DFT results

Ti6Sn2N [Fm-3m] by r2SCAN → net magnetic moment 0.0 μB/atom